Within optB88-vdW//rev-vdW-DF2, the reaction CH3CH* + O* → CH2CH* + OH* on Ru(0001) (remark: the same calculation in rev-vdW-DF2 missed its lab check) is found to have an E_act vs. separately adsorbed reactants of 1.46 eV.

Within rev-vdW-DF2, Ti(CH₃)Cl₃* + H* → TiCl₃* + CH₄* on the Si-terminated C49-TiSi₂(021) surface (lattice parameters a < c < b) (remark: this method missed its lab check; a lower minimum lies just before the saddle; DFT didn't follow the whole path) is found to have an E_act vs. separately adsorbed reactants of 0.21 eV.